Simulation summary

Within MACE-MPA-0 (machine-learned potential), CuAu-ordered GaInP2 in P-4m2 is found to have a G_Hill of 36.21 GPa, an E_VRH of 93.48 GPa, an elastic stiffness constant C11 of 126.9 GPa, an elastic stiffness constant C12 of 38.44 GPa, an elastic stiffness constant C13 of 57.81 GPa and an elastic stiffness constant C33 of 108.5 GPa.